{"formula": "Cs2PdI2Br4", "sg": "Imm2", "xc": "r²SCAN+rVV10", "E_form [eV/atom]": -1.10}